Simulation summary

1. C11H14ClN3O3S in #2: r²SCAN+rVV10 effective electron mass at 11° to the c direction 3.7 m₀, electron effective mass at 12° from the normal to the bc plane 20 m₀
2. C17H14ClNO in #4: r²SCAN+rVV10 electron effective mass in a direction tilted 13 degrees from the a axis 5.4 m₀, conduction-band effective mass along b 6.7 m₀, electron effective mass at 13° from the normal to the ab plane 11 m₀
3. C19H16O2 in #2: r²SCAN+rVV10 effective electron mass at 11° to the c direction 2.4 m₀, conduction-band effective mass 21° off the ac-plane normal 9.6 m₀, electron effective mass in a direction tilted 19 degrees from the a axis 10 m₀
4. BiCdO2At in P21/m: r²SCAN+rVV10 electron effective mass perpendicular to the bc plane 0.28 m₀, effective electron mass in the c direction 0.49 m₀, conduction-band effective mass along b 1.1 m₀
5. Cs2AgAlSb2 in #72: r²SCAN+rVV10 effective electron mass in the c direction 0.14 m₀, electron effective mass m_e* along the a direction 0.22 m₀, conduction-band effective mass along b 6.8 m₀
6. Ca5SnS6 in #12: r2SCAN [101]-direction electron mass 0.44 m₀, conduction-band effective mass along b 0.45 m₀, [10−1]-direction electron mass 0.51 m₀
7. Li3Mo(PO4)2 in C2/m: r²SCAN+U electron effective mass m_e* along the a direction 5.4 m₀, conduction-band effective mass along b 6.4 m₀, effective electron mass in the c direction 20 m₀
8. Na2SrPuF8 in #119: r2SCAN electron effective mass in the ab plane 44 m₀